First-principles data

PBEsol+DMFT predicts that Ir3Co (100) (Imm2) (4.0 Å film) has a largest lasting moment of a d shell in the paramagnet of 1.255 μB, a largest instantaneous moment of a d shell of 1.791 μB and a mass enhancement of the quasiparticles of 1.750.
PBEsol+DMFT predicts that RuNi5 (010) (Pmmn) (11.2 Å film) has a largest lasting moment of a d shell in the paramagnet of 0.429 μB, a largest instantaneous moment of a d shell of 1.595 μB and a mass enhancement of the quasiparticles of 1.932.
PBEsol+DMFT predicts that RhMnSe4 (P-1) has a largest lasting moment of a d shell in the paramagnet of 3.099 μB and a largest instantaneous moment of a d shell of 3.347 μB.
PBEsol+DMFT predicts that Hf4TaNb3N8 (Pm) has a largest lasting moment of a d shell in the paramagnet of 0.061 μB and a largest instantaneous moment of a d shell of 1.579 μB.